{"compound": "interstitial H at the type-B CoSi2(111)/Si(111) interface", "system": "1.95×10¹⁴ per cm²", "method": "DFT (r2SCAN)", "remark": "a lone dopant may differ; an idealized interface; this method failed its lab check", "electron Schottky barrier height [eV]": 0.69, "φB,p [eV]": 0.09}
{"compound": "Co2B(211)/As2Te3(201) interface", "method": "r2SCAN+rVV10 with HSE06 band edges", "remark": "this method failed a lab check: a barrier's change between two metals on one substrate", "electron Schottky barrier [eV]": 0.32, "hole Schottky barrier [eV]": 0.35}
{"compound": "C49-TiSi2 contact on AlGaN2(000-1)", "method": "r2SCAN with HSE06 band edges", "remark": "this method failed its lab check", "electron Schottky barrier [eV]": 1.65, "hole Schottky barrier [eV]": 2.54}
{"compound": "Fm-3m ErSb(100) on P63mc BeO(10-10)", "method": "r2SCAN+rVV10 with HSE06 band edges", "remark": "this method failed a lab check: a barrier's change between two metals on one substrate; 4f levels left out", "electron Schottky barrier [eV]": 4.61, "hole Schottky barrier [eV]": 4.98}
{"compound": "PtGe2(010)/CuCrO2(1-102) interface", "method": "r2SCAN+rVV10 with HSE06 band edges", "remark": "this method failed a lab check: a barrier's change between two metals on one substrate", "electron Schottky barrier [eV]": 1.58, "hole Schottky barrier [eV]": 1.68}
{"compound": "YS contact on N-terminated diamond(111)", "method": "r2SCAN with HSE06 band edges", "remark": "this method failed its lab check", "electron Schottky barrier [eV]": 1.27, "hole Schottky barrier [eV]": 4.03}
{"compound": "a-Ga0.8Sr0.2O1.4 on GaN", "method": "r2SCAN with hybrid band edges", "remark": "a learned potential made the glass; this method failed a lab check: barrier for electrons", "conduction band offset (Ga0.8Sr0.2O1.4 relative to GaN) [eV]": 0.726}
{"compound": "ZrTe2 contact to single-layer MoSi2N4", "method": "r2SCAN+rVV10 with HSE06 band edges", "remark": "this method failed a lab check: a barrier's change between two contacts, against spectra", "electron Schottky barrier [eV]": 1.359, "hole Schottky barrier [eV]": 1.018}
{"compound": "Pt2Si(100)/LaP(100) interface", "method": "r2SCAN+rVV10 with HSE06 band edges", "remark": "this method failed a lab check: a barrier's change between two metals on one substrate", "electron Schottky barrier [eV]": -0.30, "hole Schottky barrier [eV]": 0.38}
{"compound": "interface between Ir(111) and fluorite-structured CdF2(111)", "method": "r2SCAN+rVV10 with HSE06 band edges", "electron Schottky barrier [eV]": 0.91}
{"compound": "interface between Ir(111) and spinel-structured ZnGa2O4(001)", "method": "r2SCAN+rVV10 with HSE06 band edges", "electron Schottky barrier [eV]": 1.41}
{"compound": "interface between Zn(0001) and Sr-terminated orthorhombic perovskite-structured SrHfO3(101)", "method": "r2SCAN+rVV10 with HSE06 band edges", "electron Schottky barrier [eV]": 2.33}
{"compound": "amorphous B0.5Ga0.5O0.91N0.39 on Ge", "method": "r2SCAN with hybrid band edges", "remark": "a learned potential made the glass; this method failed its lab check", "conduction band offset (B0.5Ga0.5O0.91N0.39 relative to Ge) [eV]": 2.144, "valence band offset (hole barrier) [eV]": 2.695}
{"compound": "NbB2 on InP(110)", "method": "r2SCAN with HSE06 band edges", "remark": "this method failed a lab check: a barrier's change between two contacts on one III–V crystal; this method failed a lab check: a barrier's change between two nitrides or other such compounds on Si or Ge", "electron Schottky barrier [eV]": 0.31, "hole Schottky barrier [eV]": 1.03}
{"compound": "Zr2Si on diamond(110)", "method": "r2SCAN with HSE06 band edges", "remark": "this method failed its lab check", "electron Schottky barrier [eV]": 4.32, "hole Schottky barrier [eV]": 0.97}
{"compound": "Hf3Si2 contact on O-terminated diamond(001)", "method": "r2SCAN with HSE06 band edges", "remark": "this method failed its lab check", "electron Schottky barrier [eV]": 2.80, "hole Schottky barrier [eV]": 2.50}